Calculated properties

(110)-oriented ordered W0.625Mo0.375 surface (P4/mmm, tetragonal), 8.9 Å thick by r2SCAN+SOC (remark: doubtful: it includes the strain energy of another functional's geometry) -> surface energy 3.37 J/m^2
Fe3PtNi4 (R-3m, rhombohedral), neutral vacancy on the platinum sublattice (V_Pt), cell size N_atoms = 32 by HISS (remark: doubtful: the run may have ended in a false, metastable or unconverged electronic or spin state) -> D(E) averaged from about 0.4 eV below to about 0.4 eV above EF 0.239 states/eV per atom, spin polarization around the Fermi energy -18.81 %, net spin magnetization integrated over the cell 52.38 μB, maximum spin magnetic moment on a single atom 3.333 μB
(100)-oriented Au6AgIn2 surface (P42/mnm, tetragonal), 4.4 Å thick by vdW-DF-cx -> work function 4.34 eV
tetragonal LaVO4, cadmium atom occupying a vanadium lattice site (Cd_V), 1 out of 6 by r²SCAN (remark: doubtful) -> net spin magnetization integrated over the cell 2.999 μB, maximum spin magnetic moment on a single atom 0.548 μB
BaTeO4 (P21/c, monoclinic), phosphorus atom occupying an oxygen lattice site (P_O) (site 2 of 4), 1 out of 32 by r²SCAN -> net spin magnetization integrated over the cell 1 μB, maximum spin magnetic moment on a single atom 0.547 μB
ilmenite-type ZnGeO3, selenium atom occupying a zinc lattice site (Se_Zn), 1 out of 8 by r2SCAN+rVV10 -> energy of substitution 5.71 eV
CrRh2Sn (I4/mmm, tetragonal) by r2SCAN-L -> D(E) averaged from about 0.4 eV below to about 0.4 eV above EF 0.552 states/eV per atom, maximum spin magnetic moment on a single atom 3.008 μB
Bi3SeS3 (P21/m, monoclinic) by LDA -> D(E) averaged from about 0.4 eV below to about 0.4 eV above EF 0.331 states/eV per atom
TiBi (P4/nmm, tetragonal), two-dimensional (2D) nanosheet, 1L by rev-vdW-DF2 -> cleavage energy 0.39 J/m^2
Al6N4PSb (Cm), neutral Al vacancy (site 1 of 6), 24-atom cell, from the pure elements by PBEsol (remark: doubtful: it relaxed to a cell whose proportions differ from the given one's by over 8%) -> energy of formation 2.49 eV
YScCu2Te4 (P2/m, monoclinic), titanium atom occupying an yttrium lattice site (Ti_Y), 1 out of 4 by PBE0 -> calculated largest Eg near the Fermi energy 1.411 eV, calculated HOMO-LUMO energy gap ΔEHL 1.411 eV, net spin magnetization integrated over the cell 1 μB, maximum spin magnetic moment on a single atom 1.015 μB
Sr2Au3 (Cmcm, orthorhombic) by SG4 -> D(E) averaged from about 0.4 eV below to about 0.4 eV above EF 0.417 states/eV per atom
IrRh2Al3 (P4/mmm, tetragonal) by r2SCAN+SOC -> D(E) averaged from about 0.2 eV below to about 0.2 eV above EF 0.245 states/eV per atom
(10-10)-oriented PdNi5 surface (P-62m, hexagonal), 3.8 Å thick by r²SCAN -> work function 4.32 eV
Sr2CuNi3Sb4 (C222, orthorhombic), silver atom occupying a nickel lattice site (Ag_Ni) (5-fold site), 1 out of 9 by LDA (remark: doubtful: it includes the strain energy of another functional's geometry) -> energy of substitution 0.53 eV
(100)-oriented ordered Cd0.2Zn0.8Se0.2Te0.8 surface (Imm2, orthorhombic), 4.3 Å thick by BEEF-vdW (remark: doubtful: it includes the strain energy of another functional's geometry) -> surface energy 0.23 J/m^2
Zn2Sn2SiGeO10 (C2) by r²SCAN -> volume 12.7 Å³/atom
Zr4CuC2N (R-3m, rhombohedral) by BEEF-vdW -> D(E) averaged from about 0.4 eV below to about 0.4 eV above EF 0.522 states/eV per atom
GaVO4 (C2/m), (001) surface, 12.4 Å film by r²SCAN -> surface energy 0.44 J/m^2
Zr3Co2PdAl3 (P-62m, hexagonal) by MACE-MPA-0 (machine-learned potential) -> ΔEf -0.62 eV per atom
FeCo3PtNi3 (P2/m, monoclinic), manganese atom occupying a cobalt lattice site (Mn_Co) (next to 2 Co, 2 Fe, 6 Ni and 2 Pt), 1 out of 12 by optPBE-vdW -> D(E) averaged from about 0.4 eV below to about 0.4 eV above EF 1.128 states/eV per atom, spin polarization around the Fermi energy -44.61 %, net spin magnetization integrated over the cell 40.5 μB, maximum spin magnetic moment on a single atom 3.045 μB
Mg4IrNiIn2 (P-6m2, hexagonal), manganese atom occupying a magnesium lattice site (Mn_Mg) (next to 3 In, 3 Ir, 4 Mg and 1 Ni), 1 out of 16 by r²SCAN -> unit-cell parameter a 4.543 Å, c-axis length 8.376 Å, mean dopant-site bond length (CN = 11) 2.837 Å, volume change per atom -0.890 %
(010)-oriented BaMgSi surface (Pnma, orthorhombic), 4.8 Å thick by LDA (remark: doubtful) -> work function 2.08 eV
CaMgIn (Pnma) by OFR2 (remark: doubtful: it includes the strain energy of another functional's geometry) -> ΔEf -0.37 eV per atom
Cs2PoI6 (Fm-3m, cubic) by HSE06 -> calculated E_gap 2.48 eV
K2HgCl4 (C2/m), (001) surface, 13.8 Å film by SCAN+rVV10 (remark: doubtful: it includes the strain energy of another functional's geometry) -> surface energy 0.17 J/m^2
WSi2C3 (P3m1, trigonal), neutral vacancy on the carbon sublattice (V_C) (next to 4 Si), cell size N_atoms = 24 by r²SCAN -> D(E) averaged from about 0.4 eV below to about 0.4 eV above EF 0.309 states/eV per atom
Sc3BiTe2 (I4/mmm, tetragonal) by r²SCAN -> volume 26.0 Å³/atom
La3IrPd2Sn3 (P-62m), (10-10) surface, 19.6 Å film by PBEsol -> surface energy 1.18 J/m^2
Ta3W3Mo (Cm), neutral Ta vacancy (site 1 of 3), 28-atom cell, from the pure elements by vdW-DF-cx (remark: doubtful: it includes the strain energy of another functional's geometry) -> energy of formation 3.95 eV
Ni5Ga3 (Cmmm), Al substituting for Ga (next to 4 Ga and 8 Ni), 1 in 12 by HSE06 -> D(E) averaged from about 0.4 eV below to about 0.4 eV above EF 0.310 states/eV per atom
BaZnAl3, slab cut parallel to the (100) plane, thickness ≈ 13 Å, Ga substituted for the outermost Zn by r²SCAN -> work function 3.48 eV